Simulation summary

With r2SCAN+rVV10, we obtain for AsP (Pnnm) a volume per atom of 22 A^3/atom.
With r²SCAN, we obtain for hydrogen in an interstitial position in Al₂Ni₆Dy₃ (Im3̄m, no. 229) (remark: 4f moments left out) a single-atom hydrogen binding energy in the host of 1.06 eV, a relaxation volume Ω_rel of an interstitial hydrogen atom of -2.5 Å3 and a H-induced change in net cell magnetic moment (one atom added) of 0.00 μB.